Calculated properties

Compound & Symmetry & Case & Method & Result \\
\hline
Nb5Ru & Cmmm & +1.5% shear strain between [001] and [100] & PBEsol & calculated band gap 0.00 eV \\
Mn$_3$VRh$_4$ & Im$\bar{3}$m, cubic & - & PET-OMat-S (machine-learned potential) & elastic constant C44 86.24 GPa; Poisson's ratio (Hill average) 0.352; longitudinal speed of sound in a polycrystal 4.763 km/s; transverse speed of sound in a polycrystal 2.278 km/s; elastic Debye temperature 316.6 K \\